{"compound": "H interstitial near the Al₂O₃/4H-SiC(0001) interface", "system": "0.4 Å from interface 2 on the amorphous Al₂O₃ side, C face (0001̄) of 4H-SiC, q = +1: 1 C bonds, q = -1: 1 C bonds", "method": "HSE06", "remark": "one site in one model; shallow levels aren't counted; includes a wider rearrangement of the stack", "stable charge with the Fermi level at the VBM of 4H-SiC [e]": 1, "stable charge with the Fermi level at the CBM of 4H-SiC [e]": -1}
{"compound": "C on Si's site near the interface of nitrided SiO2 on the polar faces of 4H-SiC", "system": "0.7 Å into the 4H-SiC from interface 1, the Si face, (0001), of 4H-SiC against nitrided SiO2, at a site bonded to 3 C + 1 N", "method": "TASK", "remark": "one site in one model; shallow levels aren't counted", "stable charge with the Fermi level at the VBM of 4H-SiC [e]": 1, "stable charge with the Fermi level at the CBM of 4H-SiC [e]": -2}